Calculations on the oxygen-beryllium pair (O(i)–Be(Si)) in 4H-SiC (4H polytype, charge -1, Cs symmetry, local vibrational mode: the highest of 4, mainly a stretch of C-O) with r²SCAN yield an isotope shift of the harmonic wavenumber (¹⁸O in place of ¹⁶O at the defect's O) of -28.3 cm-1 and an isotope shift of the harmonic wavenumber (¹³C in place of ¹²C at a C 1.36 Å from the defect's O) of -28.7 cm-1.
Calculations on the hydrogen-carbon pair (H(i)–C(As)) in AlAs (charge 0, C3v symmetry, local vibrational mode: the 7th highest of 9, in a phonon gap) with r²SCAN (remark: its lab check passed, but had no case like this) yield an isotope shift of the harmonic wavenumber (¹³C in place of ¹²C at the defect's C) of -2.5 cm-1.
Calculations on the nitrogen-carbon pair (N(O)–C(O)) in HfO2 (Pca2_1, no. 29) (charge +3, at a 3-fold site of O, C1 symmetry, local vibrational mode: the highest of 2, shared by the defect's C and N) with r²SCAN (remark: its lab check passed, but had no case like this; the structure may be metastable in r2SCAN) yield an isotope shift of the harmonic wavenumber (¹⁵N in place of ¹⁴N at the defect's N) of -22.6 cm-1 and an isotope shift of the harmonic wavenumber (¹³C in place of ¹²C at the defect's C) of -34.0 cm-1.
With r²SCAN, we obtain for the fluorine-beryllium pair (F(i)–Be(Ga)) in GaN (charge 0, C1 symmetry, local vibrational mode: the highest of 5) (remark: may lie within the host's longitudinal optical band) an isotope shift of the harmonic wavenumber (¹⁵N in place of ¹⁴N at an N 1.80 Å from the defect's Be) of -11.3 cm-1.
With r²SCAN, we obtain for the tantalum-nitrogen pair (Ta(W)–N(S)) in 2H-WS2 (P6_3/mmc, no. 194) (2H polytype, at the measured lattice, charge 0, Cs symmetry, local vibrational mode: the 3rd highest of 4) an isotope shift of the harmonic wavenumber (¹⁵N in place of ¹⁴N at the defect's N) of -19.0 cm-1.
Calculations on the nitrogen-aluminum pair (N(O)–Al(Y)) in cubic Y2O3 (Ia-3, no. 206) (charge +2, C1 symmetry, local vibrational mode: the 3rd highest of 5, shared by the defect's Al and N) with r²SCAN (remark: its lab check passed, but had no case like this) yield an isotope shift of the harmonic wavenumber (¹⁵N in place of ¹⁴N at the defect's N) of -7.7 cm-1.
Calculations on the oxygen-germanium pair (O(i)–Ge(La)) in hexagonal La2O3 (P-3m1, no. 164) (charge -1, C1 but nearly Cs symmetry, local vibrational mode: the 5th highest of 5, mostly of atoms other than the defect's O) with r²SCAN (remark: its lab check passed, but had no case like this; the structure may be metastable in r2SCAN; the structure changed as it relaxed; may lie within the host's longitudinal optical band) yield an isotope shift of the harmonic wavenumber (¹⁸O in place of ¹⁶O at the defect's O) of -1.1 cm-1.
With r²SCAN, we obtain for interstitial N in BN (F-43m) (charge 0, D2 but nearly D2d symmetry, local vibrational mode: the 2nd highest of 2) (remark: may lie within the host's longitudinal optical band) an isotope shift of the harmonic wavenumber (¹⁵N in place of ¹⁴N at the defect's N) of -19.6 cm-1.
With r²SCAN, we obtain for the silicon-calcium pair (Si(Ga)–Ca(Ga)) in monoclinic Ga2O3 (charge 0, at a 6-fold site of Ga and a 4-fold site of Ga, C1 symmetry, local vibrational mode: the highest of 4, mainly a stretch of O-Si) (remark: its lab check passed, but had no case like this) an isotope shift of the harmonic wavenumber (³⁰Si in place of ²⁸Si at the defect's Si) of -10.8 cm-1 and an isotope shift of the harmonic wavenumber (¹⁸O in place of ¹⁶O at an O 1.61 Å from the defect's Si) of -33.8 cm-1.
With r²SCAN, we obtain for the yttrium-silicon pair (Y(Ge)–Si(Ge)) in hexagonal GeO2 (charge -1, C1 symmetry, local vibrational mode: the 7th highest of 7, in a phonon gap) (remark: its lab check passed, but had no case like this; the structure may be metastable in r2SCAN) an isotope shift of the harmonic wavenumber (³⁰Si in place of ²⁸Si at the defect's Si) of -1.8 cm-1.
Calculations on the germanium-carbon pair (Ge(Zr)–C(O)) in monoclinic ZrO2 (P2_1/c, no. 14) (charge +2, at a 3-fold site of O, C1 symmetry, local vibrational mode: the highest of 2, mainly a stretch of O-C) with r²SCAN (remark: its lab check passed, but had no case like this) yield an isotope shift of the harmonic wavenumber (¹³C in place of ¹²C at the defect's C) of -36.9 cm-1 and an isotope shift of the harmonic wavenumber (¹⁸O in place of ¹⁶O at an O 1.27 Å from the defect's C) of -20.9 cm-1.
Calculations on B on Si's site next to N on O's site in Si2N2O (Cmc21) (charge +2, C1 symmetry, local vibrational mode: the 2nd highest of 2) with r²SCAN (remark: its lab check passed, but had no case like this; the ground state's spin is unsure) yield an isotope shift of the harmonic wavenumber (¹⁵N in place of ¹⁴N at the defect's N) of -18.0 cm-1, an isotope shift of the harmonic wavenumber (¹⁰B in place of ¹¹B at the defect's B) of 4.3 cm-1 and an isotope shift of the harmonic wavenumber (¹⁵N in place of ¹⁴N at an N 1.28 Å from the defect's N) of -21.4 cm-1.
With r²SCAN, we obtain for O on Sb's site in zinc-blende GaSb (F-43m) (charge +1, C3v symmetry, local vibrational mode: the 3rd highest of 3, in a phonon gap) (remark: its lab check passed, but had no case like this) an isotope shift of the harmonic wavenumber (¹⁸O in place of ¹⁶O at the defect's O) of -1.5 cm-1.
With r²SCAN, we obtain for the hydrogen-magnesium pair (H(i)–Mg(Ga)) in GaAs (charge 0, Cs symmetry, local vibrational mode: the 4th highest of 5, mainly a stretch of As-Mg) (remark: the cell may be too small) an isotope shift of the harmonic wavenumber (²⁶Mg in place of ²⁴Mg at the defect's Mg) of -10.7 cm-1.
With r²SCAN, we obtain for the zinc-carbon pair (Zn(Al)–C(Al)) in corundum (Al2O3) (charge +1, C1 symmetry, local vibrational mode: the highest of 3, mainly a stretch of O-C) (remark: its lab check passed, but had no case like this) an isotope shift of the harmonic wavenumber (¹³C in place of ¹²C at the defect's C) of -41.9 cm-1 and an isotope shift of the harmonic wavenumber (¹⁸O in place of ¹⁶O at an O 1.28 Å from the defect's C) of -14.3 cm-1.
Calculations on the nitrogen-gallium pair (N(O)–Ga(Sn)) in rutile SnO2 (charge +4, C1 symmetry, local vibrational mode: the 3rd highest of 4 found about its light atoms) with r²SCAN (remark: its lab check passed, but had no case like this; may lie within the host's longitudinal optical band) yield an isotope shift of the harmonic wavenumber (¹⁵N in place of ¹⁴N at the defect's N) of -4.3 cm-1.
Calculations on the vacancy-nitrogen pair (v(Se)–N(Se)) in ZnSe (charge +1, Cs symmetry, local vibrational mode: the highest of 4, mainly a stretch of Zn-N) with r²SCAN (remark: the structure may be metastable in r2SCAN) yield an isotope shift of the harmonic wavenumber (¹⁵N in place of ¹⁴N at the defect's N) of -18.6 cm-1.
Calculations on C on Ge's site next to N on Ge's site in diamond-cubic Ge (Fd-3m) (at the measured lattice, charge -1, C3v symmetry, local vibrational mode: the 3rd highest of 3, shared by the defect's N and C) with r²SCAN (remark: a nearby empty level may soften the modes too much; the cell may be too small) yield an isotope shift of the harmonic wavenumber (¹³C in place of ¹²C at the defect's C) of -4.5 cm-1 and an isotope shift of the harmonic wavenumber (¹⁵N in place of ¹⁴N at the defect's N) of -1.0 cm-1.
With r²SCAN, we obtain for B on Al's site next to Mg on Al's site in wurtzite AlN (P63mc) (charge +1, Cs symmetry, local vibrational mode: the 2nd highest of 2) (remark: may lie within the host's longitudinal optical band) an isotope shift of the harmonic wavenumber (¹⁰B in place of ¹¹B at the defect's B) of 25.8 cm-1.
With r²SCAN, we obtain for the silicon-germanium pair (Si(In)–Ge(In)) in cubic In2O3 (charge +2, C1 symmetry, local vibrational mode: the 5th highest of 5 found about its light atoms, mostly of atoms other than the defect's Si) (remark: its lab check passed, but had no case like this) an isotope shift of the harmonic wavenumber (³⁰Si in place of ²⁸Si at the defect's Si) of -2.0 cm-1.
With r²SCAN, we obtain for the hydrogen-oxygen pair (H(i)–O(P)) in InP (charge +2, Cs symmetry, local vibrational mode: the 4th highest of 5, in a phonon gap) (remark: its lab check passed, but had no case like this; the structure may be metastable in r2SCAN) an isotope shift of the harmonic wavenumber (¹⁸O in place of ¹⁶O at the defect's O) of -8.7 cm-1.
Calculations on Si on Ga's site next to a vacancy of As in CuAu-I ordered InGaAs2 (P-4m2) (In and Ga in alternate (001) planes (the real alloy is mostly random), charge 0, Cs symmetry, local vibrational mode: the 2nd highest of 3) with r²SCAN yield an isotope shift of the harmonic wavenumber (³⁰Si in place of ²⁸Si at the defect's Si) of -6.8 cm-1.
With r²SCAN, we obtain for the oxygen-boron pair (O(i)–B(Ge)) in zinc-blende Si0.5Ge0.5 (an ordered alloy, charge -1, Cs symmetry, local vibrational mode: the 2nd highest of 11) an isotope shift of the harmonic wavenumber (¹⁸O in place of ¹⁶O at the defect's O) of -2.5 cm-1, an isotope shift of the harmonic wavenumber (¹⁰B in place of ¹¹B at the defect's B) of 21.7 cm-1 and an isotope shift of the harmonic wavenumber (³⁰Si in place of ²⁸Si at a Si 1.59 Å from the defect's O) of -8.7 cm-1.